DFT results

| crystal | symmetry | case | method | remark | result |
|---|---|---|---|---|---|
| Ge5Si | P21/m | (010) surface, 4.0 Å film, hydrogen-capped | PBEsol | - | electron affinity 2.97 eV |
| Au4In3Sb3 | P3m1 | - | PBEsol | - | lowest optical phonon at the zone centre (negative if imaginary) 26.26 cm⁻¹ |
| InSeF | C2/m, monoclinic | - | BEEF-vdW | doubtful: it includes the strain energy of another functional's geometry | energy of formation -1.40 eV/atom |
| V3Al | Pm-3n | Ge substituting for Al, 12.5% Ge | BLYP | - | density of states within about 0.4 eV of the Fermi level 1.488 states/eV per atom |
| TiPdNiAl | F-43m | - | HSE06 | - | computed band gap 0.00 eV |
| TaNb2Mo5 | I4/mmm, tetragonal | (100) facet, thickness t = 9.0 Å | HSE12s | - | work function 4.51 eV |
| ScCr2Te4 | C2/m | (001) surface, 6.1 Å film | PBEsol+DMFT | - | largest lasting moment of a d shell in the paramagnet 1.807 μB; largest instantaneous moment of a d shell 2.640 μB |
| MgMo2Si2 | P4/mbm, tetragonal | - | r2SCAN | - | density of states within about 0.2 eV of the Fermi level 0.148 states/eV per atom |
| In2Ga3Sb5 | F222 | Sn substituting for Sb (next to 4 Ga and 2 Sb), 1 in 15 | PET-OMat-S (machine-learned potential) | - | substitution energy 0.01 eV |
| MgZnGeSiAs4 | I-4, tetragonal | - | PBEsol+D3(BJ) | doubtful | mean electron mass 0.40 m_e |
| wolframite-type magnesium molybdate | P2/c, monoclinic | In at the Mo position, on 1 of 4 sublattice sites | LDA | - | net spin moment of the cell 3 μB; largest spin moment on one atom 0.583 μB |
| YbRu2Si2 | I4/mmm, tetragonal | - | r2SCAN | - | density 8.666 g/cm³; mean distance to the nearest neighbour 2.521 Å; shortest distance between two atoms 2.360 Å |